TiWC2 (R-3m), B substituting for C, 1 in 26 by DFT (r2SCAN) => DOS within ~0.4 eV of EF 0.316 states/eV per atom
TaVN2 (P-6, no. 174) by DFT-PBEsol => DOS within ~0.4 eV of EF 0.234 states/eV per atom